Simulation summary

Formula, Space group, Case, experimental value, Method, Remark, Result
BiNbBr8, C2/m, +1.5% biaxial strain in the (001) plane, -, LDA, -, "energy relative to the unstrained cell 1.946 meV/atom; mean in-plane stress, positive in tension 0.709 GPa"
LiCa2Ga, Fm-3m, -, -, r2SCAN, -, elastic constant C44 30.85 GPa; Poisson's ratio (Hill average) 0.193; longitudinal speed of sound in a polycrystal 5.006 km/s; transverse speed of sound in a polycrystal 3.089 km/s; elastic Debye temperature 341.2 K
Sn2Ge3S2Te3, Cm, "-2.4% uniaxial strain along [010], other dimensions held", -, PBE0@PBE, -, computed smallest direct gap 1.332 eV
Fe2SnSi, P-6m2, -, -, WC, doubtful: it includes the strain energy of another functional's geometry, formation energy -0.12 eV/atom
CsCdF2I, Pmmm, -, -, PBE, -, mean electron effective mass 0.37 m_e
trigonal Se, P3221, +1.6% uniaxial strain along [11-20], -, PBE+D3(BJ), -, mean transverse strain -0.368 %
Gd3GaP3, Pnma, -, -, PBE+U, -, volume 23.0 Å³/atom
ZrWSi2, Pmmm, at 9 GPa, -, PBE, -, volume 15.4 Å³/atom
CuZnO2, Pmc21, -, -, rSCAN, -, net magnetic moment 0.25 μB/atom
SiC, Pmma, -, "SiC (3C, F-43m): formation enthalpy = -62.7 kJ/mol (298 K)", LAK, doubtful: it includes the strain energy of another functional's geometry, formation energy 0.62 eV/atom
InGa2AlP4, Amm2, "-3% biaxial strain in the (100) plane, other dimensions held", -, PBEsol, -, lowest optical phonon at the zone centre (negative if imaginary) 50.20 cm⁻¹
TaVO4, Cmmm, +1.6% biaxial strain in the (001) plane, -, PBE, -, net magnetic moment 0.33 μB/atom
cesium strontium trifluoride (CsSrF3), Pm-3m, -, -, r²SCAN+D3(BJ), -, computed band gap 7.18 eV
Janus SnSSe, P3m1, -, -, rev-vdW-DF2, -, bulk modulus 33 GPa
HgBrI, P-4m2, -, -, LDA, -, volume 33.6 Å³/atom
WMo3S8, Pmm2, -, -, LDA, doubtful, mean electron effective mass 0.71 m_e